First-principles data

We ran GGA-PBE on ordered Hf0.25Zr0.25Ti0.5GeSi [C2, No. 5] (+1.2% uniaxial strain along [100]) and found that its DOS within ~0.4 eV of EF is 0.352 states/eV per atom. We ran GGA-PBE on Mn2PBr [Cm, No. 8] and found that its DOS within ~0.4 eV of EF is 0.394 states/eV per atom and its maximum site-projected spin moment is 3.644 μB. We ran GGA-PBE on CoCuAl [Pm, No. 6] (at 2.5 GPa) and found that its DOS within ~0.4 eV of EF is 0.819 states/eV per atom, its electron spin polarization in an energy window around EF is -39.45 % and its maximum site-projected spin moment is 0.999 μB. When Gd2Zn17 [R-3m, No. 166] is calculated with GGA-PBE, the DOS within ~0.4 eV of EF is 0.422 states/eV per atom, the electron spin polarization in an energy window around EF is -38.34 % and the maximum site-projected spin moment is 6.804 μB. We ran r²SCAN on AgAuSb [P4/nmm] (on the lattice of MnAuSb) and found that its DOS within ~0.4 eV of EF is 0.327 states/eV per atom. When CdFeF4 [P4/mmm] is calculated with LDA (remark: doubtful), the DOS within ~0.4 eV of EF is 0.478 states/eV per atom. We ran LDA (VWN) on ordered Ta0.5Nb1.5VN3 [P3m1, No. 156] (+1.5% biaxial strain in the (0001) plane) and found that its DOS within ~0.4 eV of EF is 0.205 states/eV per atom. When TiVW2N2 [C222_1, No. 20] is calculated with WC, the DOS within ~0.4 eV of EF is 0.442 states/eV per atom.